PET-OMat-S (machine-learned potential) run on Zr3Hf2N4 [P-3m1] finished: volume = 13.3 Å³/atom
r2SCAN run on NaRbCsAs [P6_3mc] finished: volume = 38.4 Å³/atom
PBEsol run on TiCu2F6 [P-31m] finished: volume = 11.7 Å³/atom
HSE06+D3 run on ZrSnSSe3 [P2_1/m] finished: computed smallest direct gap = 1.614 eV
HSE06 run on ScCo2Ga2 [I4/mmm], on the lattice of YCo2Ga2 finished: computed band gap = 0.00 eV
r2SCAN run on Ga2SbBi [P-4m2] finished: volume = 30.4 Å³/atom
r2SCAN run on uranium diarsenide (UAs2) [Pnma] finished: density of states within about 0.4 eV of the Fermi level = 0.706 states/eV per atom, spin polarisation near the Fermi level = 83.61 %, largest spin moment on one atom = 2.125 μB; vs experiment: UAs2 (tetragonal, P4/nmm): ordered moment = 1.6 μB (for U, neutron diffraction)
PBEsol run on Al2Ga2NP3 [P3m1], +3% uniaxial strain along [0001] finished: computed band gap = 0.00 eV
TM run on triiron boride (Fe3B) [Pnma], +2% biaxial strain in the (010) plane finished: density of states within about 0.4 eV of the Fermi level = 0.776 states/eV per atom, spin polarisation near the Fermi level = -18.84 %, largest spin moment on one atom = 2.322 μB
PBEsol+DMFT run on SnMn2YSi [I4mm], -1% uniaxial strain along [110] finished: largest lasting moment of a d shell in the paramagnet = 2.336 μB, largest instantaneous moment of a d shell = 2.849 μB
PET-OMat-S (machine-learned potential) run on IrCo3N [Pm-3m] finished: bulk modulus = 208 GPa
HSE06 run on cubic Laves phase uranium dialuminide finished: density of states within about 0.2 eV of the Fermi level = 0.333 states/eV per atom, spin polarisation near the Fermi level = -24.89 %, largest spin moment on one atom = 2.574 μB
r2SCAN+rVV10 run on Ge3AsO4F3 [R3] finished: volume = 16.0 Å³/atom
PBEsol run on Pt9GdMg2 [R-3m], on the lattice of Mg2GdNi9 finished: density of states within about 0.4 eV of the Fermi level = 0.493 states/eV per atom, spin polarisation near the Fermi level = -1.40 %, largest spin moment on one atom = 6.734 μB
PBEsol run on SnMgCs2S4 [I-42m] (remark: without LO-TO splitting) finished: top optical phonon = 352 cm-1
MACE-MPA-0 (machine-learned potential) run on CuGeBi2 [I-42d] finished: bulk modulus = 44 GPa